Simulation summary

* Ru2AgCu3 in Amm2, at 3 GPa: PET-OMat-S (machine-learned potential) average volume per atom 13.5 Å³ per atom
* intermetallic Sr2MgAl3 in Cm: LDA (remark: doubtful: it includes the strain energy of another functional's geometry) ΔHf -0.21 eV/atom
* K2Li2PtO4 (potassium lithium platinum oxide) in C2/m: GGA-PBEsol average volume per atom 11.9 Å³ per atom
* ScAlN2 (scandium aluminum nitride) in P4/mmm, (001) in-plane biaxial strain of +2.4%: HSE06 calculated direct gap Eg,dir 1.872 eV
* AsSe5F in P1: LDA calculated Eg 0.92 eV
* BeZnS2 (beryllium zinc sulfide) in P-4m2, pressure: 3 GPa: HSE06+D3(BJ) calculated Eg 3.99 eV
* LiSn2I5 (lithium tin iodide) in C2: DD-r²SCANH+SOC calculated Eg 1.58 eV
* Ti3NbAl2C2 (titanium niobium aluminum carbide) in P3m1: r²SCAN+D3(BJ)-ATM+SOC average volume per atom 13.9 Å³ per atom